Simulation summary

formula & space group & functional & electron effective mass [m_0] \\
\hline
PtNiTi$_{2}$Ge$_{2}$ & Pm, monoclinic & DFT (r2SCAN) & 1.50 \\
SnIn$_{2}$HgBr$_{4}$ & C2/m, monoclinic & r²SCAN+rVV10 & 0.34 \\
sulfur(II) chloride & P2$_{1}$2$_{1}$2$_{1}$, orthorhombic & r²SCAN+rVV10 & 2.10 \\
ThSrS$_{3}$ & Pnma, orthorhombic & r²SCAN+rVV10 & 1.20 \\
MoEuO$_{4}$Cl & P$\bar{1}$, triclinic & DFT (r2SCAN) & 21.00 \\
RbFr$_{3}$S$_{2}$ & P$\bar{4}$m2, tetragonal & r²SCAN+rVV10 & 0.31 \\
SmSrTlBr$_{6}$ & P$\bar{3}$1c, trigonal & r²SCAN+rVV10 & 1.50 \\
PaLi$_{5}$Se$_{5}$ & C2/m, monoclinic & DFT (r2SCAN) & 11.00 \\
YbEuH$_{2}$Br$_{2}$ & P4mm, tetragonal & DFT (r2SCAN) & 0.45 \\
aluminum orthotantalate & I4$_{1}$/a, tetragonal & DFT (r2SCAN) & 2.50 \\
La$_{2}$PN & P2/c, monoclinic & DFT (r2SCAN) & 0.58 \\
PuMgBr$_{4}$ & P2/m, monoclinic & r²SCAN+rVV10 & 0.59 \\
C$_{5}$H$_{6}$O$_{4}$ & P$\bar{1}$, triclinic & r²SCAN+rVV10 & 3.80 \\
HfZnN$_{2}$ & I$\bar{4}$2d, tetragonal & DFT (r2SCAN) & 0.63 \\
CaRb$_{2}$P$_{4}$O$_{12}$ & I$\bar{4}$, tetragonal & DFT (r2SCAN) & 0.54 \\
MoHoB$_{4}$ & Pbam, orthorhombic & DFT (r2SCAN) & 0.54 \\